Computed values

Crystal, Symmetry, Functional, Result
Fr₂SiAs₂, "Ibam, #72", r²SCAN+rVV10, E_f -0.6 eV per atom
ZnBa₂Sb₂, "Ibam, #72", r²SCAN with spin–orbit coupling, SOC-induced split-off energy of the valence band 0.63 eV; valence-band spin-splitting energy 0.00 meV; coefficient α of the SOC-induced valence-band spin splitting 0.00 eV Å; SOC-induced conduction-band spin splitting 0.00 meV; conduction-band spin-splitting constant α 0.00 eV Å
Zr₃Se₄, "P6₃/m, #176", r²SCAN+rVV10, unscreened plasma energy of the conduction electrons 1.86 eV; lowest bare plasma energy over all polarisations 1.66 eV; lowest-energy plasmon 19.17 eV; opaque-surface solar absorptance α_sol 57 %; light transmittance τ_v of a 10 nm layer 54 %; width of the photon-energy range with hyperbolic dispersion 0.00 eV
VCrNiPt, Pmmm, r²SCAN, real dielectric function ε_1(633 nm) 8.2; imaginary dielectric function ε_2(633 nm) 36
SnNb₂Ti, "P4/mmm, #123", r²SCAN, Sn 5p orbital occupancy per atom 3.0; band center ε_5p − E_F of occupied Sn states -3.36 eV
RhHgRbCl₆, "P312, #149", r²SCAN+rVV10, E_f -1.2 eV per atom
Hf₂YN₃, "Immm, #71", r²SCAN, Hf–N nearest-neighbor distance 2.24 angstrom; Y–N nearest-neighbor distance 2.32 angstrom
In₂Zn₃Au₈, "Cmmm, #65", r²SCAN, reflectance at 450 nm 71 %; reflectance at 550 nm 74 %; reflectance at 633 nm 77 %; reflectance at 650 nm 79 %